[r2SCAN] Ga5PAs2Sb2 (R3m), on the lattice of In5PAs2Sb2: mean distance to the nearest neighbour = 2.633 Å, mean distance from the Ga site to its 4 nearest neighbours = 2.708 Å
[r²SCAN+D3(BJ)] monoclinic InSe, +1.12% shear deformation between [010] and [100]: mean distance to the nearest neighbour = 2.678 Å, shortest distance from Se to its first shell of neighbours = 2.678 Å, longest distance from Se to its first shell of neighbours = 2.686 Å
[HSE06] rhombohedral BaZnO2 (R-3m): mean distance to the nearest neighbour = 1.992 Å, lattice constant a = 4.101 Å, mean distance from the Ba site to its 6 nearest neighbours = 2.706 Å
[r2SCAN] tetragonal Sc2RuPd (P4/mmm), cell parameters taken from Sc2RuNi: mean distance to the nearest neighbour = 2.729 Å, mean distance from the Pd site to its 8 nearest neighbours = 2.785 Å
[r2SCAN] CsKLi2ZrTe4 (P2), on the lattice of CsKLi2ZrSe4: mean distance to the nearest neighbour = 2.897 Å, mean distance from the Te site to its 3 nearest neighbours = 2.702 Å
[r2SCAN] rhombohedral AgNO3 (R-3c), +1.5% shear deformation between [0001] and [11-20]: mean distance to the nearest neighbour = 1.491 Å, shortest distance from O to its first shell of neighbours = 1.256 Å, longest distance from O to its first shell of neighbours = 1.257 Å
[r2SCAN] anatase-type ZrO2 (I41/amd), (110) plane strained biaxially by +2.4%, remaining dimensions unchanged: mean distance to the nearest neighbour = 2.106 Å, shortest distance from O to its first shell of neighbours = 2.106 Å, longest distance from O to its first shell of neighbours = 2.185 Å
[r²SCAN+D3(BJ)] monoclinic ZrSe3 (P21/m), uniaxial strain ∥ [010]: +2%, transverse dimensions constant: mean distance to the nearest neighbour = 2.545 Å, shortest distance from Se to its first shell of neighbours = 2.343 Å, longest distance from Se to its first shell of neighbours = 2.888 Å
[r2SCAN] Ag2CaSnCl6 (R3), on the lattice of Ag2PbSnCl6: mean distance to the nearest neighbour = 2.718 Å, mean distance from the Ca site to its 6 nearest neighbours = 2.799 Å
[r2SCAN] geversite (PtSb2), (001) plane strained biaxially by -2.25%, remaining dimensions unchanged: mean distance to the nearest neighbour = 2.649 Å, shortest distance from Sb to its first shell of neighbours = 2.649 Å, longest distance from Sb to its first shell of neighbours = 2.772 Å
[HSE06] orthorhombic LaSc3InN5 (Imm2), cell parameters taken from YSc3InN5: mean distance to the nearest neighbour = 2.219 Å, mean distance from the La site to its 6 nearest neighbours = 2.428 Å
[r2SCAN] Hg3CdSe2Te2 (R3m), on the lattice of Hg3ZnSe2Te2: mean distance to the nearest neighbour = 2.674 Å, mean distance from the Cd site to its 4 nearest neighbours = 2.694 Å
[r2SCAN] zinc-blende CdTe (F-43m), +1.12% shear strain between [001] and [110]: mean distance to the nearest neighbour = 2.837 Å, shortest distance from Cd to its first shell of neighbours = 2.837 Å, longest distance from Cd to its first shell of neighbours = 2.843 Å
[r2SCAN] orthorhombic ordered W0.5Mo0.5Si (Imm2), cell parameters taken from WTiSi2: mean distance to the nearest neighbour = 2.572 Å, mean distance from the Mo site to its 12 nearest neighbours = 2.769 Å
[HSE06] cubic Pb2AlTaO6 (Fm-3m), cell parameters taken from Ba2AlTaO6: mean distance to the nearest neighbour = 2.143 Å, mean distance from the Pb site to its 12 nearest neighbours = 2.813 Å
[r2SCAN] RbMgTlF4 (I4mm), +2.4% biaxial strain in the (001) plane, other dimensions held: mean distance to the nearest neighbour = 2.255 Å, shortest distance from Tl to its first shell of neighbours = 2.854 Å, longest distance from Tl to its first shell of neighbours = 3.072 Å
[rVV10] trigonal HfV2S4Se2 (P-3m1), cell parameters taken from TiV2S4Se2: mean distance to the nearest neighbour = 2.455 Å, mean distance from the Hf site to its 6 nearest neighbours = 2.510 Å
[r2SCAN] tetragonal In2Al2AsBi3 (P-4m2), cell parameters taken from In2Al2AsSb3: mean distance to the nearest neighbour = 2.671 Å, mean distance from the Bi site to its 4 nearest neighbours = 2.769 Å
[r2SCAN] orthorhombic Ca2Pd2Si (Immm), cell parameters taken from La2Pd2Si: mean distance to the nearest neighbour = 2.779 Å, mean distance from the Ca site to its 15 nearest neighbours = 3.378 Å
[r²SCAN+D3(BJ)] monoclinic LiSeO3F (C2/m), cell parameters taken from LiSO3F: mean distance to the nearest neighbour = 1.669 Å, mean distance from the Se site to its 4 nearest neighbours = 1.636 Å
[HSE06] trigonal CdZrSeO6 (P312), cell parameters taken from CdTiSeO6: mean distance to the nearest neighbour = 1.855 Å, mean distance from the Zr site to its 6 nearest neighbours = 2.039 Å
[r2SCAN] NiB (Cmcm), +6.75% shear strain between [100] and [010]: mean distance to the nearest neighbour = 1.933 Å, shortest distance from B to its first shell of neighbours = 1.784 Å, longest distance from B to its first shell of neighbours = 1.784 Å
[r2SCAN] orthorhombic MgCd2S3 (Immm), +1.5% shear deformation between [010] and [001]: mean distance to the nearest neighbour = 2.661 Å, shortest distance from Mg to its first shell of neighbours = 2.632 Å, longest distance from Mg to its first shell of neighbours = 2.692 Å
[r2SCAN] rhombohedral Al5P2As2Bi (R3m), (0001) plane strained biaxially by -1.5%, remaining dimensions unchanged: mean distance to the nearest neighbour = 2.417 Å, shortest distance from Al to its first shell of neighbours = 2.351 Å, longest distance from Al to its first shell of neighbours = 2.699 Å